Simulation summary

Calculations on the initial uptake of MoO2Cl2 with no inhibitor on bare NiAl(110) versus amorphous HfO2 with 6.7 OH per nm² (precursor at 10 Pa) with transition-state theory on r²SCAN+rVV10 (no better than guessing on published processes) (remark: this method missed its lab check on sticking probabilities; first steps on ideal surfaces, not a film's selectivity; one patch of a glass that a learned potential made; this approach missed its lab check on selectivity; uptake on NiAl(110) may be too high) yield a log10 of the uptake rate on NiAl(110) over that on HfO2 (250 °C) of 0.0 and a log10 of the uptake rate on NiAl(110) over that on HfO2 (400 °C) of 0.0.